Computed values

1. FeO(OH) in R3m: r²SCAN+U density 3.93 g/cm³, energy above competing phases 50 meV/atom; vs experiment: FeO(OH) (goethite, Pnma): density = 4.37 g/cm³ (from specific gravity)